DFT results

At the TASK level, oxygen vacancy near the a-Al2O3/a-InGa3Zn2O8 interface (0.7 Å from interface 1 on the amorphous Al2O3 side) (remark: one site in one model; one charge is only metastable; the same calculation in HSE06 missed its lab check) shows a transition level above valence band of amorphous InGa3Zn2O8 (+1/0) of 3.04 eV.

At the HSE06 level, substitutional W on an Ga site near the amorphous HfO2/amorphous InGa3Zn2O8 interface (layer: amorphous InGa3Zn2O8, distance from interface 2: 0.9 Å, bonded atoms: 4 O) (remark: one site in one model; one charge is only metastable; the glass itself may hold the carrier) shows a transition level above valence band of amorphous InGa3Zn2O8 (+1/0) of 3.27 eV, a transition level below conduction band of amorphous InGa3Zn2O8 (+1/0) of -0.41 eV, a transition level above valence band of amorphous HfO2 (+1/0) of 3.18 eV and a transition level below conduction band of amorphous HfO2 (+1/0) of 2.38 eV.